Calculations on Ba1 Cd1 O4 Pb1 (space group I4mm, No. 107) with GGA-PBE (remark: doubtful: the cell and its end members may not have kept one structure) yield a mixing energy relative to Ba2PbO4 and Cd2PbO4 in the I4/mmm structure of 31.32 meV atom⁻¹.